First-principles data

[HSE06 on r2SCAN+rVV10 geometries] hexagonal MoTe2 (2H, P63/mmc) with 6.25% F occupancy of the Te site (1.6×10²¹ F atoms/cm³), layered bulk, q = 0 dopants in a periodic supercell, cell fixed at the host r2SCAN+rVV10 lattice, dopant site 3m, spin-orbit coupling not included (remark: not checked against measurements; another form is close in energy, and other methods may prefer it): total spin moment per impurity = 1 Bohr magnetons, magnetisation projected onto the F atom = 0.00 Bohr magnetons, contribution of F's neighbours to the magnetic moment = 0.89 Bohr magnetons
[HSE06 on r2SCAN geometries] Ge (Fd-3m) with V on 1.56% of the Ge sites (6.8×10²⁰ cm⁻³), periodic array of neutral dopants, at the undoped r2SCAN lattice, no spin-orbit coupling, conduction band edge taken at L (remark: not checked against measurements; unreliable, as the coarse k-mesh may polarize the carriers falsely): total spin moment per impurity = 2.99 Bohr magnetons, magnetisation projected onto the V atom = 2.24 Bohr magnetons, contribution of V's neighbours to the magnetic moment = -0.12 Bohr magnetons
[DFT-r2SCAN] 3C-SiC (F-43m) with Be on 6.25% of the Si sites (3.0×10²¹ cm⁻³), periodic array of neutral dopants, at the undoped r2SCAN lattice, site symmetry -43m, no spin-orbit coupling (remark: not checked against measurements; another form is close in energy, and other methods may prefer it): total spin moment per impurity = 0.24 Bohr magnetons, magnetisation projected onto the Be atom = 0.01 Bohr magnetons, contribution of Be's neighbours to the magnetic moment = 0.09 Bohr magnetons
[LAK on r2SCAN geometries] F-43m ZnTe containing 2.8×10²⁰ cm⁻³ of Ga_Zn defects (1.56% of Zn sites), without spin-orbit coupling, r2SCAN+rVV10 cell size and shape kept as before doping, periodically spaced neutral dopants (remark: not checked against measurements): total spin moment per impurity = 1 Bohr magnetons, magnetisation projected onto the Ga atom = 0.27 Bohr magnetons, contribution of Ga's neighbours to the magnetic moment = 0.39 Bohr magnetons
[LAK on r2SCAN geometries] F-43m AlAs containing 3.4×10²⁰ cm⁻³ of Ge_As defects (1.56% of As sites), non-SOC calculation, ordered array of neutral impurities, host at its undoped r2SCAN lattice constants (remark: not checked against measurements; its carriers are neither clearly free nor bound): total spin moment per impurity = 0.54 Bohr magnetons, magnetisation projected onto the Ge atom = 0.08 Bohr magnetons, contribution of Ge's neighbours to the magnetic moment = 0.03 Bohr magnetons
[LAK on r2SCAN geometries] F-43m AlSb containing 2.7×10²⁰ cm⁻³ of C_Al defects (1.56% of Al sites), without spin-orbit coupling, r2SCAN+rVV10 cell size and shape kept as before doping, periodically spaced neutral dopants (remark: not checked against measurements): total spin moment per impurity = 0.90 Bohr magnetons, magnetisation projected onto the C atom = 0.09 Bohr magnetons, contribution of C's neighbours to the magnetic moment = 0.30 Bohr magnetons
[r2SCAN on r2SCAN+rVV10 geometries] 2H-MoSe2 (space group P63/mmc) with F replacing 2.08% of the Se atoms (6.7×10²⁰ cm⁻³), bulk layered host, neutral dopants in periodic supercell geometry, lattice held at undoped r2SCAN+rVV10 values, site sym. m, w/o SOC (remark: not checked against measurements; another form is close in energy, and other methods may prefer it): total spin moment per impurity = 1 Bohr magnetons, magnetisation projected onto the F atom = 0.04 Bohr magnetons, contribution of F's neighbours to the magnetic moment = 0.92 Bohr magnetons
[LAK on r2SCAN+rVV10 geometries] 2H-MoTe2 (space group P63/mmc) with Re replacing 2% of the Mo atoms (2.6×10²⁰ cm⁻³), bulk layered material, dopants in the neutral charge state, periodically repeated, pristine-host r2SCAN+rVV10 cell, C2v (mm2) point symmetry at the dopant site, without SOC (remark: not checked against measurements; another form is close in energy, and other methods may prefer it): total spin moment per impurity = 1 Bohr magnetons, magnetisation projected onto the Re atom = 0.71 Bohr magnetons, contribution of Re's neighbours to the magnetic moment = -0.05 Bohr magnetons
[LAK on r2SCAN geometries] F-43m ZnSe containing 6.9×10²⁰ cm⁻³ of Sb_Se defects (3.12% of Se sites), regular array of uncharged dopant atoms, r2SCAN-optimized cell of the undoped host, site point group -43m, spin-orbit effects omitted (remark: not checked against measurements; another form is close in energy, and other methods may prefer it; its carriers are neither clearly free nor bound): total spin moment per impurity = 1 Bohr magnetons, magnetisation projected onto the Sb atom = 0.31 Bohr magnetons, contribution of Sb's neighbours to the magnetic moment = 0.09 Bohr magnetons
[LAK on r2SCAN geometries] Si3Ge in the P-4m2 structure with 2.08% substitution of Si by Cd (7.5×10²⁰ cm⁻³), ordered alloy, charge-neutral dopants repeated periodically, Si_2Ge_2-coordinated site, cell at the pristine-host r2SCAN lattice, site symmetry mm2 (C2v), spin-orbit omitted (remark: not checked against measurements; another form is close in energy, and other methods may prefer it; its carriers are neither clearly free nor bound): total spin moment per impurity = 1.74 Bohr magnetons, magnetisation projected onto the Cd atom = 0.15 Bohr magnetons, contribution of Cd's neighbours to the magnetic moment = 0.43 Bohr magnetons
[TASK on r2SCAN geometries] MgZnO2, Pmc2₁ phase, with 6.25% of Mg replaced by Ce (1.3 × 10^21 cm^-3), ordered alloy, periodically repeated neutral dopants, lattice constants fixed at the undoped r2SCAN values, no SOC (remark: not checked against measurements): total spin moment per impurity = 1.03 Bohr magnetons, magnetisation projected onto the Ce atom = 0.97 Bohr magnetons, contribution of Ce's neighbours to the magnetic moment = -0.05 Bohr magnetons
[TASK on r2SCAN geometries] AlAs (F-43m) with Sn on 3.12% of the Al sites (6.8×10²⁰ cm⁻³), periodic array of neutral dopants, at the undoped r2SCAN lattice, no spin-orbit coupling (remark: not checked against measurements; dopant states pin the Fermi level, so the carrier count is an estimate): total spin moment per impurity = 0.78 Bohr magnetons, magnetisation projected onto the Sn atom = 0.12 Bohr magnetons, contribution of Sn's neighbours to the magnetic moment = 0.20 Bohr magnetons